Q: What does rev-vdW-DF2 give for Rh(cyclo[CCHCHCHCH]) adsorbed on Si-terminated MnP-type RhSi(011) (axes b < a < c) precovered with 15.2 Si per nm² (surface cell area 1.58 nm²) (remark: the surface itself rearranges; an adsorbed state may be short-lived)?
A: The shortest bond from adsorbate Rh to surface Si is 2.26 Å, the shortest bond from adsorbate C to surface Si is 1.88 Å, the longest Rh-C bond length within the adsorbate is 2.37 Å and the longest C-C bond length within the adsorbate is 1.45 Å.